DFT results

Crystal; System; Functional; Remark; Shortest bond from adsorbate O to surface Ir [Å]
bare IrO₂(110) with adsorbed ethanol; adsorbed as the whole molecule, 0.83 per square nanometre; rev-vdW-DF2; "the thin slab distorts; at best metastable, as a reacted form is lower in r2SCAN+rVV10"; 2.09